Simulation summary

[MS-PBEl] Sc2Te2Se [Immm, #71]: mean density of states in a window of roughly ±0.2 eV centred on E_F = 0.024 states/eV per atom